Simulation summary

[rev-vdW-DF2] trigonal HgCdOCl2 in P3m1: computed smallest valence-to-conduction band separation at the same k-point = 1.55 eV
[rev-vdW-DF2] triclinic (BrCl)(Cl2)(ICl3) in P1: net magnetization = 0.00 Bohr magnetons per atom
[r²SCAN+rVV10] scheelite SrWO4: cell volume per atom = 14.4 Å³/atom
[DFT (r2SCAN)] triclinic C3H7O3Br in P1: net magnetization = 0.00 Bohr magnetons per atom